First-principles data

r2SCAN+rVV10 predicts that hexagonal Bi2Ge2Te5 [P-3m1, no. 164] has a shear modulus of 24 GPa and a Young's modulus of 59 GPa.
r2SCAN gives TiCr2H6 [Immm, no. 71] (spin-unpolarized) a shear modulus of 91 GPa and a Young's modulus of 234 GPa.